First-principles data

compound & method & remark & result \\
\hline
single Nb atom adsorbed on Os(0001) & DFT-PBEsol & the same calculation in r2SCAN+rVV10 missed its lab check on barriers & surface migration energy by the hopping mechanism, easiest direction 0.531 eV \\
single Ir adatom on 1.5%-biaxially-tensile-strained graphene & DFT-PBEsol & the same calculation in r2SCAN+rVV10 missed its lab check on barriers & surface migration energy by the hopping mechanism, easiest direction 0.119 eV \\
isolated Zn adatom on H-covered Ru(0001) (1 ML H, fcc sites) & RPBE & the same calculation in r2SCAN+rVV10 missed its lab check on barriers; it may desorb before it hops & surface migration energy by the hopping mechanism, easiest direction 0.053 eV \\
single Sb atom adsorbed on Pd(111) & RPBE & the same calculation in r2SCAN+rVV10 missed its lab check on barriers; the slab's magnetism may be an artefact & surface migration energy by the hopping mechanism, easiest direction 0.120 eV \\
single C atom adsorbed on Rh(111) & r²SCAN+rVV10 & this method missed its lab check on barriers; the slab's magnetism may be an artefact & surface migration energy by the hopping mechanism, easiest direction 0.694 eV \\
a single Hf adatom on bare TaC(100) & RPBE & the same calculation in r2SCAN+rVV10 missed its lab check on barriers & surface migration energy by the hopping mechanism, easiest direction 0.095 eV \\
isolated Ta_ad on Ti(0001) (biaxial tension, ε = 3%) & DFT-PBEsol & not checked against measurements; functionals disagree on its spin & surface migration energy by the hopping mechanism, easiest direction 0.083 eV; energy barrier for the exchange mechanism with a surface atom 0.310 eV \\
a single Au adatom on bare InAs(110) & HSE06//r²SCAN+rVV10 & the same calculation in r2SCAN+rVV10 missed its lab check on barriers; the adatom is metastable, as it's lower once it enters or rearranges the surface; the program warned about an electronic state & surface migration energy by the hopping mechanism, easiest direction 0.138 eV \\
adsorbed Mn monomer on compressively strained Ir(111) (3%, biaxial) & DFT-PBEsol & not checked against measurements & surface migration energy by the hopping mechanism, easiest direction 0.170 eV \\
isolated Mn_ad on Au(111) (biaxial tension, ε = 3%) & r²SCAN+rVV10 & not checked against measurements & surface migration energy by the hopping mechanism, easiest direction 0.082 eV; energy barrier for the exchange mechanism with a surface atom 0.307 eV \\
isolated W adatom on Cu(111) with 25% Mo in the top layer & r²SCAN+rVV10 & not checked against measurements; the adatom is metastable, as it's lower once it enters or rearranges the surface; it may sink or react before it hops; the adatom is partly embedded, or the surface buckles under it; the added element's arrangement is assumed & surface migration energy by the hopping mechanism, easiest direction 0.267 eV; energy barrier for the exchange mechanism with a surface atom 0.436 eV \\
single N atom adsorbed on Ag(100) & RPBE & the same calculation in r2SCAN+rVV10 missed its lab check on barriers & surface migration energy by the hopping mechanism, easiest direction 0.769 eV \\
single Ni atom adsorbed on Zr(0001) & DFT-PBEsol & the same calculation in r2SCAN+rVV10 missed its lab check on barriers; the adatom is metastable, as it's lower once it enters or rearranges the surface & surface migration energy by the hopping mechanism, easiest direction 0.244 eV \\
isolated P adatom on the bare GaN(10$\bar{1}$0) surface & HSE06//r²SCAN+rVV10 & the same calculation in r2SCAN+rVV10 missed its lab check on barriers; the program warned about an electronic state; may depend on the cell and k-mesh & surface migration energy by the hopping mechanism, easiest direction 1.782 eV \\
isolated Co adatom on Mo(110) with 25% Ti in the top layer & r²SCAN+rVV10 & not checked against measurements; functionals disagree on its spin; the added element's arrangement is assumed & surface migration energy by the hopping mechanism, easiest direction 0.587 eV \\
isolated W adatom on Ta(110) with 25% Pd in the top layer & r²SCAN+rVV10 & not checked against measurements; the added element's arrangement is assumed & surface migration energy by the hopping mechanism, easiest direction 1.391 eV; energy barrier for the exchange mechanism with a surface atom 0.981 eV \\
single Ir adatom on monolayer h-BN under 3% of biaxial tension & rev-vdW-DF2 & the same calculation in r2SCAN+rVV10 missed its lab check on barriers; the search for paths was incomplete; a saddle lies slightly off the traced path; functionals disagree on its spin & surface migration energy by the hopping mechanism, easiest direction 0.406 eV \\
isolated Na adatom on the bare RuAl(110) surface & rev-vdW-DF2 & the same calculation in r2SCAN+rVV10 missed its lab check on barriers & surface migration energy by the hopping mechanism, easiest direction 0.083 eV; E$_d$ (hopping, second easiest direction) 0.162 eV \\
isolated B adatom on clean, distorted cubic TaN(100) & rev-vdW-DF2 & the same calculation in r2SCAN+rVV10 missed its lab check on barriers; a lower site may have been missed; the adatom is metastable, as it's lower once it enters or rearranges the surface; it may sink or react before it hops; a soft, vacancy-free slab, unlike the real crystal & surface migration energy by the hopping mechanism, easiest direction 1.911 eV; E$_d$ (hopping, second easiest direction) 2.024 eV \\
isolated In adatom on F-covered Si(111) (F bound 1:1 to the top-layer Si atoms) & HSE06//r²SCAN+rVV10 & the same calculation in r2SCAN+rVV10 missed its lab check on barriers; the program warned about an electronic state; an idealized termination & surface migration energy by the hopping mechanism, easiest direction 0.087 eV \\
a single Zr adatom on monolayer 1T-HfS2 & rev-vdW-DF2 & the same calculation in r2SCAN+rVV10 missed its lab check on barriers & surface migration energy by the hopping mechanism, easiest direction 0.974 eV \\
single Nb_ad on clean NiSi(010) (standard Pnma setting, b shorter than a and c) & r²SCAN+rVV10 & this method missed its lab check on barriers; the adatom is only metastable, as it can enter the surface; the thin slab distorts; the surface is metastable, as it has a lower form & surface migration energy by the hopping mechanism, easiest direction 1.999 eV \\
single Hf atom adsorbed on Ni(100) & r²SCAN+rVV10 & this method missed its lab check on barriers & surface migration energy by the hopping mechanism, easiest direction 0.632 eV; energy barrier for the exchange mechanism with a surface atom 1.076 eV \\
a single Al adatom on Al(111) with Zr in a quarter of its top layer & RPBE & not checked against measurements; the added element's arrangement is assumed & surface migration energy by the hopping mechanism, easiest direction 0.193 eV \\